bare wurtzite ZnO(10$\bar{1}$0), ordered monolayer of the thiol C6H5F9S (R-SH → RS* + H*, R = 1H,1H,2H,2H-perfluorohexyl, H* on a surface anion), grafting density 2.98 molecules/nm², 1 per simulation cell by rev-vdW-DF2 (remark: this kind of calculation missed its lab check; such changes were mostly too negative) -> change in work function on coating (the step in the vacuum level, with no band bending) 0.21 eV
clean (0001) facet of α-phase Al$_2$O$_3$, ordered monolayer of the phosphonic acid C11H26NO3P (R-PO(OH)2 → RPO3H* + H*, R = 11-aminoundecyl, H* on a surface anion), grafting density 3.41 molecules/nm², 2 per simulation cell by rev-vdW-DF2 (remark: this kind of calculation missed its lab check; such changes were mostly too negative; protons moved, so the layer isn't quite the equation's product; includes a rearrangement of the surface) -> change in work function on coating (the step in the vacuum level, with no band bending) -0.52 eV
pristine Cu(100), ordered monolayer of the alcohol C4H10O (R-OH → RO* + ½ H2, R = butyl), grafting density 5.26 molecules/nm², 2 per simulation cell by BEEF-vdW on rev-vdW-DF2 geometries (remark: this kind of calculation missed its lab check; such changes were mostly too negative) -> change in work function on coating -1.13 eV
bare tetragonal SrTiO3(001), TiO2-ended, ordered monolayer of the amine C10H6F17N (R-NH2 → RNH2*, R = 1H,1H,2H,2H-perfluorodecyl), grafting density 3.3 molecules/nm², 1 per simulation cell by rev-vdW-DF2 (remark: this kind of calculation missed its lab check; such changes were mostly too negative) -> change in work function on coating (the step in the vacuum level, with no band bending) -0.48 eV